Computed values

crystal, space group, functional, result
Nb13Rh3, "Amm2, #38", r²SCAN, unscreened Drude plasma frequency ħω_p 4.41 eV; unscreened plasma energy (minimum over polarisation directions) 4.18 eV; lowest bulk plasmon energy 10.54 eV; −ε1/ε2 at 633 nm 0.37; total solar absorptance of an opaque surface 30 %; T_vis of a 10 nm film 15 %
FrSc(CO3)2, "C2/c, #15", r²SCAN, electron effective mass 1.10 m0
Nb3Mn8In, "Cm, #8", r²SCAN, ⟨V_Bader⟩(Nb) 16.6 Å3; ⟨V_Bader⟩(Mn) 13.9 Å3; ⟨V_Bader⟩(In) 18.9 Å3
Ni5Al, "Cmmm, #65", r²SCAN, reflectivity (450 nm) 62 %; reflectivity (550 nm) 65 %; reflectivity (633 nm) 66 %; reflectivity (650 nm) 67 %
BaCaAsI, R3m, r²SCAN, r2SCAN band gap without spin-orbit coupling 1.62 eV
Bi2FeGaO6, "P1, #1", r2SCAN+U shifted to the HSE06 gap, absorption threshold for vertical transitions at α = 1 μm⁻¹ 3.61 eV; calculated blueshift of the absorption onset from the bandgap 0.35 eV; absorption threshold for vertical transitions at α = 10 μm⁻¹ 3.87 eV; direct contribution to the absorption coefficient at 589 nm 0.00 per μm; limiting efficiency of a 0.5-micrometre-thick solar cell based on the direct absorption spectrum 0.8 %
Sr2TiO3F2, "P4/nmm, #129", r²SCAN, B/G ratio 2.26; longitudinal speed of sound 5.89 km s⁻¹; transverse sound velocity 3.11 km s⁻¹; average speed of sound 3.47 km s⁻¹; Debye temperature TD 429 K; glass limit of κ_lat 1.2 W/(m·K)
Tl2Zr2SnSe6, "C2/m, #12", r2SCAN+rVV10, conduction-band effective mass at 10° from the a axis 1.4 m0; electron effective mass along a direction 10° from the reciprocal axis c* 2.5 m0; electron effective mass along b 2.6 m0
La2Rh2Si, "C2/c, #15", r²SCAN, average volume per atom 21.5 Å³/atom
BaAs2Se4, Cc, r2SCAN+rVV10, normalized first moment of the occupied Se 4p projected density of states about the VBM -2.41 eV
Ba3Mg8Ag3, Immm, r²SCAN, Ba 5d partial density of states at the Fermi level per eV per Ba atom 0.92; Ag 4d partial density of states at the Fermi level per eV per Ag atom 0.023
Ti5IrGa2, "I4/mmm, #139", r²SCAN, Ti 3d partial density of states at the Fermi level per eV per Ti atom 0.70; Ir 5d partial density of states at the Fermi level per eV per Ir atom 0.16; Ga 4s partial density of states at the Fermi level per eV per Ga atom 0.009; Ga 4p partial density of states at the Fermi level per eV per Ga atom 0.15
Sr2Ir3AuSb4, "P-4m2, #115", r²SCAN, interband contribution to ε2 at 3 eV 6.5; interband contribution to ε2 at 5 eV 8.6
CrNiPt2, "P4/mmm, #123", r²SCAN, average volume per atom 13.7 Å³/atom
RhGa, "P213, #198", r²SCAN, dNN(Rh–Ga) 2.51 angstrom
C14 Laves phase CsNa2, -, r²SCAN, incompressibility 4 GPa